Calculated properties

A15 triniobium aluminide, Pt dopant on an Al site (PtAl), 12.5% Pt / DFT-PBEsol / D(E) averaged from about 0.4 eV below to about 0.4 eV above EF: 1.149 states/eV per atom
D022 TaPd3 (#139), Si dopant on a Pd site (SiPd) (site 1 of 2), 1 in 27 / DFT-r2SCAN / D(E) averaged from about 0.4 eV below to about 0.4 eV above EF: 0.381 states/eV per atom
Pd (Fm-3m), Hf substituting for Pd, 1 in 27 / DFT-PBEsol / D(E) averaged from about 0.4 eV below to about 0.4 eV above EF: 1.429 states/eV per atom
YFeSi (#129), neutral Fe monovacancy (VFe), 24-atom cell / WC / D(E) averaged from about 0.4 eV below to about 0.4 eV above EF: 0.889 states/eV per atom
Y2HfZrN4 (#10), neutral Hf monovacancy (VHf), 64-atom cell / DFT-r2SCAN (remark: doubtful) / D(E) averaged from about 0.4 eV below to about 0.4 eV above EF: 0.161 states/eV per atom
Ca3Au4Zn2In2 (P-3m1), neutral In-on-Au antisite (8-fold site), 33-atom cell / AM05 / D(E) averaged from about 0.4 eV below to about 0.4 eV above EF: 0.473 states/eV per atom
YbCo3 (R-3m), Ru substituting for Co (site 2 of 3), 11.1% Ru / DFT-PBEsol (remark: doubtful) / D(E) averaged from about 0.4 eV below to about 0.4 eV above EF: 2.623 states/eV per atom / net spin magnetic moment per cell: 11.52 μ_B
PtNi3Ge4 (#6) / LAK / D(E) averaged from about 0.4 eV below to about 0.4 eV above EF: 0.305 states/eV per atom
Nb2AlC MAX phase (P63/mmc), Sn substituting for Al, 12.5% Sn / DFT-r2SCAN / D(E) averaged from about 0.4 eV below to about 0.4 eV above EF: 0.351 states/eV per atom
PdPtSb2 (#164) / DFT-r2SCAN / D(E) averaged from about 0.4 eV below to about 0.4 eV above EF: 0.485 states/eV per atom
Nb2CuSn (P4/mmm) / HISS / D(E) averaged from about 0.4 eV below to about 0.4 eV above EF: 0.299 states/eV per atom
Ra2YOsO6 (#139), neutral Y-on-Os antisite defect (YOs), 40-atom cell / DFT-PBEsol (remark: not the ground state; doubtful: the moment doesn't fit the electron count, so bands are partly filled on this k-mesh) / D(E) averaged from about 0.4 eV below to about 0.4 eV above EF: 0.311 states/eV per atom / spin polarization P close to the Fermi level: 56.01 % / net spin magnetic moment per cell: 6.535 μ_B / max. atomic spin moment ms: 1.031 μ_B
W2MoAl3N6 (#156) / DFT (LDA) (remark: doubtful: the cell's symmetry or starting geometry may have kept it from a lower structure) / D(E) averaged from about 0.4 eV below to about 0.4 eV above EF: 0.398 states/eV per atom / max. atomic spin moment ms: 0.000 μ_B
SrPtGa3 (#107), Ag dopant on a Pt site (AgPt), 1 in 5 / DFT-r2SCAN / D(E) averaged from about 0.4 eV below to about 0.4 eV above EF: 0.389 states/eV per atom
PtNi2Al3 (Pmmm) / HISS / D(E) averaged from about 0.4 eV below to about 0.4 eV above EF: 0.279 states/eV per atom
Ti3PtC2 (#194), N dopant on a C site (NC), 1 in 16 / HISS / D(E) averaged from about 0.4 eV below to about 0.4 eV above EF: 0.350 states/eV per atom
Ir4Al3Sn3 (#10) / DFT (LDA) / D(E) averaged from about 0.4 eV below to about 0.4 eV above EF: 0.317 states/eV per atom
Ti3Mo2Si3 (Amm2), Sn substituting for Si (site 4 of 4), 8.33% Sn / DFT-r2SCAN / D(E) averaged from about 0.4 eV below to about 0.4 eV above EF: 0.681 states/eV per atom
Co3NiCu2 (#6) / DFT-r2SCAN / D(E) averaged from about 0.4 eV below to about 0.4 eV above EF: 0.817 states/eV per atom / spin polarization P close to the Fermi level: -66.51 % / G_Hill: 70.10 GPa / polycrystalline Young's modulus (Hill): 186.6 GPa / max. atomic spin moment ms: 1.998 μ_B / ν_VRH: 0.331
NiAg2CuIr3 (#8) / DFT-PBEsol / D(E) averaged from about 0.4 eV below to about 0.4 eV above EF: 1.066 states/eV per atom / mixing enthalpy with respect to Cm NiAg2Cu4 and Cm NiAg2Ir4: 37.66 meV atom⁻¹
Zr6Ga2P (#189) / N12 / D(E) averaged from about 0.4 eV below to about 0.4 eV above EF: 0.945 states/eV per atom
Ba2Pt5Au5 (Pmmm) / DFT-r2SCAN / D(E) averaged from about 0.4 eV below to about 0.4 eV above EF: 0.427 states/eV per atom
CaIrNi (#12) / rVV10 / D(E) averaged from about 0.4 eV below to about 0.4 eV above EF: 0.736 states/eV per atom
BaCa2LaAg4 (#166), K dopant on a Ba site (KBa), 1 in 4 / r2SCAN+D3(BJ) / D(E) averaged from about 0.4 eV below to about 0.4 eV above EF: 0.656 states/eV per atom